First-principles data

Formula	Symmetry	Theory	Result
α-SiZr	Pnma	DFT (r2SCAN)	r2SCAN resistivity of a square wire of width 8 nm at 300 K, including any spin-orbit correction 54.6 μΩ-cm; electron Drude lifetime τ$_{D}$ at T = 300 K from r2SCAN, with spin–orbit correction if any 30.5 fs; r2SCAN Ziman electron-phonon resistivity at 77 K, SOC-corrected where applicable 1.94 μΩ-cm; r2SCAN plasma energy including any spin-orbit correction 2.85 eV; phonon-limited (1/ρ)(dρ/dT) at T = 300 K 0.402 % per K; ratio of worst-direction to best-direction resistivity in r2SCAN, after any SOC correction 1.07
BeIn$_{2}$Te$_{4}$	I$\bar{4}$	r2SCAN+rVV10	compression modulus 34 GPa